monoclinic Ca2Fe7O11(110) surface (C2/m, No. 12), terminated by Ca over FeO, from the bulk band edges; r²SCAN; ionization potential (IP): 3.17 eV
orthorhombic GaS3Y (Ama2, No. 40), Ni on the Ga site, at the chemical potential limit most favorable to the defect; r2SCAN+rVV10 with HSE06 band edges; energy of formation for net charge +1 with the electron chemical potential at the VBM: 1.18 eV; energy of formation for net charge 0 with the electron chemical potential at the VBM: 1.54 eV; energy of formation for net charge -1 with the electron chemical potential at the VBM: 2.68 eV; energy of formation for net charge -2 with the electron chemical potential at the VBM: 5.28 eV; energy of formation for net charge -3 with the electron chemical potential at the VBM: 8.82 eV
Ba3Al3As5 (R-3c), Co on Al's site, site 18e at 0.27 0 0.25; HSE; trap level E_t − E_v (0/-): 0.37 eV; trap depth E_c − E_t (0/-): 1.58 eV; trap level E_t − E_v (-/2-): 1.39 eV; trap depth E_c − E_t (-/2-): 0.56 eV
rhombohedral Cu4S16Ti7(0001) surface (R3m, No. 160), terminated by Cu over 4 S, 3 Ti, 4 S, Cu and Ti and, on the other side, terminated by Cu over Cu, 4 S, 3 Ti, 4 S and Ti; r²SCAN; mean surface excess energy per unit area: 0.37 J m⁻²; mean tensile surface stress averaged over in-plane directions: -1.0 N/m
orthorhombic Ba4O10Ti3 (Fmm2, No. 42), C on the O site, Wyckoff 8d, x = 0.24, y = 0, z = 0.27, optimal growth conditions for forming this defect; r2SCAN with HSE06 band edges (remark: further charges may be stable); energy of formation for net charge -2 with the electron chemical potential at the VBM: 9.48 eV
orthorhombic perovskite GaLaO3, native O interstitial; r2SCAN with HSE06 band edges (remark: further charges may be stable); ZPL (h⁺ capture at q = -2): 2.76 eV; E_rel (h⁺ capture at q = -2): 1.43 eV; peak emission energy E_em for hole capture at charge -2 (if radiative): 1.33 eV; emission linewidth at room temperature for hole capture by the -2 charge state: 0.70 eV
ZnCN2 (I-42d), Li on Zn's site; r2SCAN with HSE06 band edges (remark: further charges may be stable); unpaired electron number in the q = 0 state: 1; unpaired electron number in the q = -1 state: 0.00
cubic Ga3InN4 (P-43m, No. 215), native N interstitial; r2SCAN with HSE06 band edges (remark: further charges may be stable); 0–0 transition energy for electron capture starting from charge state +2: 1.44 eV; structural relaxation energy after a defect of charge +2 captures an electron: 0.46 eV; luminescence band maximum for radiative capture of an electron by the defect with charge +2: 0.98 eV; emission FWHM at room temperature for electron capture in charge state +2: 0.64 eV